Simulation summary

We ran PBEsol on Al-doped rutile TiO2 with 2 Al replacing Ti and 1 O vacancy per 8 formula units (single-domain epitaxial (110) film at 0 K, biaxial strain of 0%, fixed cell, most stable of the arrangements tested, Cm phase, ideal rutile frame with a ≤ b) (remark: the same calculation in r2SCAN+rVV10 missed its lab check; undoped rutile TiO2 comes out much too soft) and found that its lowest principal static dielectric constant is 28.2, its principal static dielectric constant ε2 (ε1 ≤ ε2 ≤ ε3) is 29.4 and its largest eigenvalue of the static dielectric tensor is 78.4.
We ran r²SCAN+rVV10 with PBEsol's Born charges and ε∞ on rutile TiO2 with 1 Ti replaced by Hf in a supercell of 8 formula units ((001)-oriented single-domain C2/m film, biaxial misfit strain um = -2%, parent rutile axes ordered a ≤ b, 0 K, fixed-strain boundary conditions) (remark: this method missed its lab check; undoped rutile TiO2 comes out much too soft) and found that its lowest principal static dielectric constant is 110, its principal static dielectric constant ε2 (ε1 ≤ ε2 ≤ ε3) is 191 and its largest eigenvalue of the static dielectric tensor is 327.
We ran PBEsol on perovskite SrTiO3 with 4 Sr replaced by Ca in a supercell of 8 formula units (one quasi-random cell, (001) film clamped to the lattice of SrRuO3, space group Pm, pseudocubic axes a ≤ b, single domain at 0 K and fixed strain) (remark: the same calculation in r2SCAN+rVV10 missed its lab check; the perovskite cell's tilts and polarity may come from its cation order; for one orientation of the dopants; the cell is polar, so this may be a frozen ferroelectric's response; omits the quantum motion that keeps real SrTiO3 non-polar) and found that its lowest principal static dielectric constant is 35.3, its principal static dielectric constant ε2 (ε1 ≤ ε2 ≤ ε3) is 96.9 and its largest eigenvalue of the static dielectric tensor is 117.
When a superlattice of alternating (110) layers of perovskite SrTiO3 and BaZrO3 (3 and 1 cation planes in turn, stress-free, space group Pmc21, pseudocubic axes a ≤ b, single domain at 0 K and fixed strain) is calculated with LDA (remark: the same calculation in r2SCAN+rVV10 missed its lab check; the cell is polar, so this may be a frozen ferroelectric's response; its symmetry isn't settled; omits the quantum motion that keeps real SrTiO3 non-polar), the lowest principal static dielectric constant is 40.2, the principal static dielectric constant ε2 (ε1 ≤ ε2 ≤ ε3) is 84.4 and the largest eigenvalue of the static dielectric tensor is 207.
When a superlattice of alternating (111) layers of perovskite SrTiO3 and SrHfO3 (alternating 3 and 1 cation layers, zero-stress cell, space group P-1, pseudocubic axes a ≤ b ≤ c, single domain, 0 K, constant strain) is calculated with PBEsol (remark: the same calculation in r2SCAN+rVV10 missed its lab check; omits the quantum motion that keeps real SrTiO3 non-polar), the lowest principal static dielectric constant is 134, the principal static dielectric constant ε2 (ε1 ≤ ε2 ≤ ε3) is 281 and the largest eigenvalue of the static dielectric tensor is 600.
When rutile TiO2 with 1 P for Ti and 1 N for O in 8 formula units (lowest arrangement found, stress-free, space group P1, the ideal rutile cell's axes a ≤ b, single domain at 0 K and fixed strain) is calculated with r²SCAN+rVV10 with PBEsol's Born charges and ε∞ (remark: this method missed its lab check; the cell is polar, so this may be a frozen ferroelectric's response; undoped rutile TiO2 comes out much too soft), the lowest principal static dielectric constant is 50.7, the principal static dielectric constant ε2 (ε1 ≤ ε2 ≤ ε3) is 66.4 and the largest eigenvalue of the static dielectric tensor is 86.0.
When the perovskite modification of SrSnO3 (single-domain (111) film, +2% epitaxial strain, P21/c phase, pseudocubic setting a ≤ b ≤ c, T = 0 K, fixed strain) is calculated with LDA (remark: not checked against measurements), the lowest principal static dielectric constant is 15.3, the principal static dielectric constant ε2 (ε1 ≤ ε2 ≤ ε3) is 17.0 and the largest eigenvalue of the static dielectric tensor is 18.5.
We ran PBEsol on Al/Cl co-substituted anatase TiO2 with 1 Al on the Ti sublattice and 1 Cl on the O sublattice per 8 f.u. (lowest-energy config. found, stress = 0, SG P1, ideal anatase axes, a ≤ b, single domain, const. strain, T = 0 K) (remark: the same calculation in r2SCAN+rVV10 missed its lab check; the cell is polar, so this may be a frozen ferroelectric's response) and found that its lowest principal static dielectric constant is 24.9, its principal static dielectric constant ε2 (ε1 ≤ ε2 ≤ ε3) is 41.3 and its largest eigenvalue of the static dielectric tensor is 68.3.
When rutile TiO2 with 1 Ti replaced by Sc and 1 interstitial hydrogen in a supercell of 16 formula units (energetically most favorable arrangement found, no external stress, P1 space group, axes of the rutile parent cell with a ≤ b, single-domain fixed-cell response at 0 K) is calculated with PBEsol (remark: the same calculation in r2SCAN+rVV10 missed its lab check; the rutile cell can't hold a distortion that may lower it; functionals disagree on how polar it is; the cell is polar, so this may be a frozen ferroelectric's response; undoped rutile TiO2 comes out much too soft), the lowest principal static dielectric constant is 144, the principal static dielectric constant ε2 (ε1 ≤ ε2 ≤ ε3) is 186 and the largest eigenvalue of the static dielectric tensor is 300.
When an anatase TiO2 supercell of 8 formula units with 2 Ti replaced by Dy and 1 O vacancy (lowest-energy config. found, stress = 0, SG P1, ideal anatase axes, a ≤ b, single domain, const. strain, T = 0 K) is calculated with r²SCAN+rVV10 with PBEsol's Born charges and ε∞ (remark: this method missed its lab check; the anatase cell is probably only metastable; the anatase cell is partly reconstructed), the lowest principal static dielectric constant is 15.1, the principal static dielectric constant ε2 (ε1 ≤ ε2 ≤ ε3) is 22.3 and the largest eigenvalue of the static dielectric tensor is 25.0.
When perovskite SrTiO3 with 1 Sr replaced by Zn in a supercell of 8 formula units (stress-free, space group Amm2, pseudocubic axes a ≤ b ≤ c, single domain at 0 K and fixed strain) is calculated with PBEsol (remark: the same calculation in r2SCAN+rVV10 missed its lab check; the cell is polar, so this may be a frozen ferroelectric's response; omits the quantum motion that keeps real SrTiO3 non-polar), the lowest principal static dielectric constant is 34.6, the principal static dielectric constant ε2 (ε1 ≤ ε2 ≤ ε3) is 62.1 and the largest eigenvalue of the static dielectric tensor is 230.
We ran PBEsol on the perovskite modification of BaSnO3 (single-domain (111) film, 0% epitaxial strain, R-3c phase, pseudocubic setting a ≤ b ≤ c, T = 0 K, fixed strain) (remark: not checked against measurements; its symmetry isn't settled; the gap is narrow, which makes responses unsure) and found that its lowest principal static dielectric constant is 21.0, its principal static dielectric constant ε2 (ε1 ≤ ε2 ≤ ε3) is 21.0 and its largest eigenvalue of the static dielectric tensor is 22.2.
When perovskite SrTiO3 with 1 V_Sr + 1 V_O per 4 f.u. (stress-free P1 cell, most stable ordering found, pseudocubic frame with a ≤ b ≤ c, single-domain state at 0 K, strain held fixed) is calculated with r²SCAN+rVV10 with PBEsol's Born charges and ε∞ (remark: this method missed its lab check; functionals disagree over twofold along one direction; functionals disagree on whether it's polar; the cell is polar, so this may be a frozen ferroelectric's response; omits the quantum motion that keeps real SrTiO3 non-polar), the lowest principal static dielectric constant is 18.5, the principal static dielectric constant ε2 (ε1 ≤ ε2 ≤ ε3) is 36.7 and the largest eigenvalue of the static dielectric tensor is 65.7.
We ran LDA on a rutile-type TiO2–SnO2 superlattice with (110) interfaces (1 and 3 cation planes in turn, stress-free, space group Pm, the ideal rutile cell's axes a ≤ b, single domain at 0 K and fixed strain) (remark: the same calculation in r2SCAN+rVV10 missed its lab check; undoped rutile TiO2 comes out much too soft) and found that its lowest principal static dielectric constant is 16.4, its principal static dielectric constant ε2 (ε1 ≤ ε2 ≤ ε3) is 17.2 and its largest eigenvalue of the static dielectric tensor is 52.2.
When perovskite SrTiO3 with 2 Ti replaced by Zr in a supercell of 8 formula units (one quasi-random cell, stress-free, space group Cc, pseudocubic axes a ≤ b ≤ c, single domain at 0 K and fixed strain) is calculated with r²SCAN+rVV10 with PBEsol's Born charges and ε∞ (remark: this method missed its lab check; a very soft mode makes the permittivity uncertain along one axis; functionals disagree over twofold along one direction; the cell is polar, so this may be a frozen ferroelectric's response; omits the quantum motion that keeps real SrTiO3 non-polar), the lowest principal static dielectric constant is 48.2, the principal static dielectric constant ε2 (ε1 ≤ ε2 ≤ ε3) is 158 and the largest eigenvalue of the static dielectric tensor is 244.
We ran LDA on rutile-type TiO2 with 2 La and 1 W substituted on the Ti sublattice per 8-formula-unit cell (energetically most favorable arrangement found, no external stress, P1 space group, axes of the rutile parent cell with a ≤ b, single-domain fixed-cell response at 0 K) (remark: the same calculation in r2SCAN+rVV10 missed its lab check; the rutile cell is partly reconstructed; undoped rutile TiO2 comes out much too soft) and found that its lowest principal static dielectric constant is 15.4, its principal static dielectric constant ε2 (ε1 ≤ ε2 ≤ ε3) is 21.9 and its largest eigenvalue of the static dielectric tensor is 39.9.
We ran PBEsol on rutile TiO2 with 3 Ga substituting for Ti and 1 Ga interstitial per 12 formula units (energetically most favorable arrangement found, no external stress, P1 space group, axes of the rutile parent cell with a ≤ b, single-domain fixed-cell response at 0 K) (remark: the same calculation in r2SCAN+rVV10 missed its lab check; the rutile cell can't hold a distortion that may lower it; undoped rutile TiO2 comes out much too soft) and found that its lowest principal static dielectric constant is 48.0, its principal static dielectric constant ε2 (ε1 ≤ ε2 ≤ ε3) is 54.4 and its largest eigenvalue of the static dielectric tensor is 97.4.
We ran PBEsol on a periodic (001) heterostructure of alternating B1-phase MgO and BeO layers (2 and 1 cation planes in turn, stress-free, space group Cc, pseudocubic axes a ≤ b, single domain at 0 K and fixed strain) (remark: not checked against measurements; the rock-salt cell is probably only metastable; functionals give different forms of the rock-salt cell; functionals disagree over twofold along one direction; functionals give different space groups; r2SCAN+rVV10 misses the rise in permittivity seen in real (Be,Mg)O films) and found that its lowest principal static dielectric constant is 8.86, its principal static dielectric constant ε2 (ε1 ≤ ε2 ≤ ε3) is 9.02 and its largest eigenvalue of the static dielectric tensor is 10.8.
When rock-salt MgO with 8 Ca for Mg in 16 formula units (one quasi-random cell, stress-free, space group P1, pseudocubic axes a ≤ b ≤ c, single domain at 0 K and fixed strain) is calculated with PBEsol (remark: the same calculation in r2SCAN+rVV10 missed its lab check; r2SCAN+rVV10 misses the rise in permittivity seen in real (Be,Mg)O films), the lowest principal static dielectric constant is 20.8, the principal static dielectric constant ε2 (ε1 ≤ ε2 ≤ ε3) is 22.5 and the largest eigenvalue of the static dielectric tensor is 29.9.
We ran LDA on the anatase phase of TiO2 (pseudomorphic (112) layer, biaxial strain ε∥ = -2%, C2/c, indexed on the ideal anatase cell with b ≥ a, one domain, constant-strain conditions at 0 K) (remark: the same calculation in r2SCAN+rVV10 missed its lab check) and found that its lowest principal static dielectric constant is 25.6, its principal static dielectric constant ε2 (ε1 ≤ ε2 ≤ ε3) is 46.6 and its largest eigenvalue of the static dielectric tensor is 54.7.
We ran r²SCAN+rVV10 with PBEsol's Born charges and ε∞ on Sc/Cl co-substituted anatase TiO2 with 1 Sc on the Ti sublattice and 1 Cl on the O sublattice per 8 f.u. (lowest-energy config. found, stress = 0, SG P1, ideal anatase axes, a ≤ b, single domain, const. strain, T = 0 K) (remark: this method missed its lab check; a very soft mode makes the permittivity uncertain along one axis; functionals give different space groups; the cell is polar, so this may be a frozen ferroelectric's response) and found that its lowest principal static dielectric constant is 24.3, its principal static dielectric constant ε2 (ε1 ≤ ε2 ≤ ε3) is 48.5 and its largest eigenvalue of the static dielectric tensor is 168.
We ran PBEsol on perovskite SrTiO3 with 1 Ti replaced by Al and 1 O by F in a supercell of 8 formula units (stress-free P1 cell, most stable ordering found, pseudocubic frame with a ≤ b ≤ c, single-domain state at 0 K, strain held fixed) (remark: the same calculation in r2SCAN+rVV10 missed its lab check; a very soft mode makes the permittivity uncertain along one axis; the cell is polar, so this may be a frozen ferroelectric's response; its symmetry isn't settled; omits the quantum motion that keeps real SrTiO3 non-polar) and found that its lowest principal static dielectric constant is 111, its principal static dielectric constant ε2 (ε1 ≤ ε2 ≤ ε3) is 234 and its largest eigenvalue of the static dielectric tensor is 262.
We ran r²SCAN+rVV10 with PBEsol's Born charges and ε∞ on Y/F co-substituted anatase TiO2 with 2 Y on the Ti sublattice and 2 F on the O sublattice per 8 f.u. (stress-free P-1 cell, most stable atomic arrangement found, axes from the ideal anatase lattice (a ≤ b), evaluated for a single domain at 0 K with strain clamped) (remark: this method missed its lab check; the anatase cell is partly reconstructed) and found that its lowest principal static dielectric constant is 22.7, its principal static dielectric constant ε2 (ε1 ≤ ε2 ≤ ε3) is 38.3 and its largest eigenvalue of the static dielectric tensor is 56.2.
We ran PBEsol on a perovskite (SrHfO3)_8 cell with Sc occupying 1 and Ta occupying 1 of the Hf positions (lowest arrangement found, stress-free, space group P-1, pseudocubic axes a ≤ b ≤ c, single domain at 0 K and fixed strain) (remark: the same calculation in r2SCAN+rVV10 missed its lab check) and found that its lowest principal static dielectric constant is 30.7, its principal static dielectric constant ε2 (ε1 ≤ ε2 ≤ ε3) is 32.2 and its largest eigenvalue of the static dielectric tensor is 35.3.
We ran r²SCAN+rVV10 with PBEsol's Born charges and ε∞ on RP Sr3Zr2O7 (stress-free, space group Cmc21, the ideal Ruddlesden-Popper cell's axes a ≤ b, single domain at 0 K and fixed strain) (remark: not checked against measurements) and found that its lowest principal static dielectric constant is 18.2, its principal static dielectric constant ε2 (ε1 ≤ ε2 ≤ ε3) is 26.9 and its largest eigenvalue of the static dielectric tensor is 35.1.
When La-doped rutile TiO2 with 2 La replacing Ti and 1 O vacancy per 8 formula units (lowest-energy configuration found, (001) film under +2% biaxial strain, space group P1, ideal rutile axes with a ≤ b, single domain, constant strain, 0 K) is calculated with r²SCAN+rVV10 with PBEsol's Born charges and ε∞ (remark: this method missed its lab check; the rutile cell is partly reconstructed; undoped rutile TiO2 comes out much too soft), the lowest principal static dielectric constant is 13.1, the principal static dielectric constant ε2 (ε1 ≤ ε2 ≤ ε3) is 29.8 and the largest eigenvalue of the static dielectric tensor is 45.6.
When the perovskite modification of LaYbO3 (stress-free Pnma structure, pseudocubic axes a ≤ b ≤ c, single domain, 0 K, constant strain) is calculated with PBEsol, the lowest principal static dielectric constant is 27.4, the principal static dielectric constant ε2 (ε1 ≤ ε2 ≤ ε3) is 30.9 and the largest eigenvalue of the static dielectric tensor is 39.6.
When Pb-doped anatase TiO2 with 2 Pb substituting for Ti and 2 oxygen vacancies per 8 formula units (stress-free P-1 cell, most stable atomic arrangement found, axes from the ideal anatase lattice (a ≤ b), evaluated for a single domain at 0 K with strain clamped) is calculated with LDA (remark: the same calculation in r2SCAN+rVV10 missed its lab check; the anatase cell is probably only metastable), the lowest principal static dielectric constant is 15.4, the principal static dielectric constant ε2 (ε1 ≤ ε2 ≤ ε3) is 16.7 and the largest eigenvalue of the static dielectric tensor is 22.5.
We ran LDA on perovskite BaTiO3 with 4 Ti replaced by Hf in a supercell of 8 formula units (one quasi-random cell, stress-free, space group Cc, pseudocubic axes a ≤ b ≤ c, single domain at 0 K and fixed strain) (remark: the same calculation in r2SCAN+rVV10 missed its lab check; the cell is polar, so this may be a frozen ferroelectric's response) and found that its lowest principal static dielectric constant is 53.3, its principal static dielectric constant ε2 (ε1 ≤ ε2 ≤ ε3) is 59.5 and its largest eigenvalue of the static dielectric tensor is 61.2.
We ran PBEsol on perovskite BaTiO3 with 5 Zr for Ti in 8 formula units (one quasi-random cell, stress-free, space group Pm, pseudocubic axes a ≤ b ≤ c, single domain at 0 K and fixed strain) (remark: the same calculation in r2SCAN+rVV10 missed its lab check; functionals give different space groups; the cell is polar, so this may be a frozen ferroelectric's response) and found that its lowest principal static dielectric constant is 67.4, its principal static dielectric constant ε2 (ε1 ≤ ε2 ≤ ε3) is 79.0 and its largest eigenvalue of the static dielectric tensor is 110.
When perovskite CaTiO3 with 7 Ti replaced by Hf in a supercell of 8 formula units (one SQS supercell relaxed to zero stress, P-1 symmetry, apc ≤ bpc ≤ cpc, monodomain, fixed-strain response at T = 0 K) is calculated with r²SCAN+rVV10 with PBEsol's Born charges and ε∞ (remark: this method missed its lab check; r2SCAN+rVV10 overestimates undoped CaTiO3's permittivity), the lowest principal static dielectric constant is 33.4, the principal static dielectric constant ε2 (ε1 ≤ ε2 ≤ ε3) is 34.0 and the largest eigenvalue of the static dielectric tensor is 47.4.
We ran r²SCAN+rVV10 with PBEsol's Born charges and ε∞ on Sr3Ti2O7:Ba (Ruddlesden-Popper structure, 4 Ba in place of Sr per 2 f.u.) (lowest arrangement found, stress-free, space group Fmm2, the ideal Ruddlesden-Popper cell's axes a ≤ b, single domain at 0 K and fixed strain) (remark: this method missed its lab check; functionals disagree over twofold along one direction; functionals disagree on whether it's polar; the cell is polar, so this may be a frozen ferroelectric's response) and found that its lowest principal static dielectric constant is 27.4, its principal static dielectric constant ε2 (ε1 ≤ ε2 ≤ ε3) is 117 and its largest eigenvalue of the static dielectric tensor is 210.